| Crystal | Symmetry | Functional | Remark | Alloy formation enthalpy from the Pmm2 parent compounds Ga4P3As and Ga4N3As [meV/atom] |
|---|---|---|---|---|
| Ga4P2NAs | Pm | revPBE+D3 | doubtful: it includes the strain energy of another functional's geometry | 63.92 |
| Ga4PN2As | Pmm2 | DFT-PBE | - | 128.3 |